Simulation summary

1. the transition state for diffusion of H into the Ru(10-10) surface, the most weakly bound atom of an adsorbed layer of 14.4 H atoms/nm² (10 per cell), with the others left on the surface, between its most stable site on the surface and that up to 2.15 Å deep: rev-vdW-DF2 (remark: the saddle leads to a state with another adatom moved) greatest distance moved by a host atom under the combined influence of the cell's H atoms 0.26 angstrom, total strain energy of the substrate in the simulation cell, arising from all its H atoms 0.56 eV
2. transition state for diffusion of H into the Al-terminated γ-TiAl(110) surface, indices of the four-atom cell, the most weakly bound atom of an adsorbed layer of 10.2 H atoms/nm² (7 per cell), with the others left on the surface, between its most stable site up to 2.15 Å deep and that 2.15 to 5 Å deep: rev-vdW-DF2 greatest distance moved by a host atom under the combined influence of the cell's H atoms 0.13 angstrom, total strain energy of the substrate in the simulation cell, arising from all its H atoms 0.23 eV
3. Si/W(100), most favorable site, 1.2 Si atoms nm⁻²: rev-vdW-DF2 maximum host-atom displacement 0.41 angstrom, host-lattice strain energy 0.38 eV
4. transition state for N penetration into the Si-terminated ZrSi2(021) surface, axes c < a < b, the most weakly bound atom of an adsorbed layer of 9.8 N atoms/nm² (6 per cell), with the others left on the surface, between its most stable site up to 2.58 Å deep and that 2.58 to 5.16 Å deep: rev-vdW-DF2 (remark: the layer reconstructs the surface, and other reconstructions may be lower) greatest distance moved by a host atom under the combined influence of the cell's N atoms 1.26 angstrom, total strain energy of the substrate in the simulation cell, arising from all its N atoms 5.62 eV
5. subsurface interstitial B under the stepped Ir(211) surface, 1.4 B atoms/nm², most stable site 2.15 to 4.3 Å deep: rev-vdW-DF2 maximum host-atom displacement 0.20 angstrom, host-lattice strain energy 1.02 eV
6. atomic H on the Si/Ti-terminated C54-TiSi2(131) surface, axes a < b < c, 1.4 H atoms/nm², most stable site: rev-vdW-DF2 maximum host-atom displacement 0.16 angstrom, host-lattice strain energy 0.19 eV
7. subsurface B_i in Al3Ti(110) (Al termination), 1.4 B nm⁻², minimum-energy site for 2.15 Å ≤ depth ≤ 5 Å: rev-vdW-DF2 maximum host-atom displacement 0.63 angstrom, host-lattice strain energy 1.13 eV
8. subsurface interstitial H under the Ni-terminated δ-Ni2Si(100) surface, axes b < a < c, the most weakly bound atom of an adsorbed layer of 9.6 H atoms/nm² (5 per cell), with the others left on the surface, most stable site 2.15 to 4.3 Å deep: rev-vdW-DF2 greatest distance moved by a host atom under the combined influence of the cell's H atoms 0.25 angstrom, total strain energy of the substrate in the simulation cell, arising from all its H atoms 0.44 eV